Simulation summary

According to PBEsol on r2SCAN geometries, potassium diffusion by exchange with a vacancy in TiSi2 (space group Cmcm) (on the Si site, paired with a V_Si, axes a < c < b) (remark: not checked against measurements; activation energies built on it missed their lab check) has a migration barrier E_m (∥ [100]) of 2.02 eV, an upper bound on E_m for in-plane migration in (010) of 2.21 eV, an E_m (3D), upper bound of 3.39 eV and a peak energy of the highest impurity–vacancy exchange step, measured from the most strongly bound impurity–vacancy pair of 2.02 eV. At the DFT-r2SCAN level, tantalum hopping between interstitial positions in MoP (space group P-6m2) (remark: not checked against measurements) shows a migration barrier within the (001) plane of 1.37 eV, an E_m (3D), upper bound of 1.81 eV, a dissolution energy of Ta at the rate-limiting saddle point (reference: bulk tantalum) of 8.31 eV, an E_int − E_min, with E_int for the true interstitial and E_min for the lowest-energy form, on a host site of 0.49 eV and a migration barrier for purely interstitial diffusion, without occupying a host lattice site of 0.88 eV. At the RPBE on r2SCAN geometries level, Pt migration by the vacancy mechanism in RhAl (space group Pm-3m) (on Rh's site, paired with a vacancy of Rh) (remark: not checked against measurements; an upper bound; activation energies built on it missed their lab check) shows an E_m (3D) of 3.28 eV and a peak energy of the highest impurity–vacancy exchange step, measured from the most strongly bound impurity–vacancy pair of 3.09 eV. According to DFT-r2SCAN, diffusion of the pair of substitutional W and a vacancy on Ni sites in bulk MnP-type NiSi (remark: not checked against measurements) has a migration energy of 2.20 eV.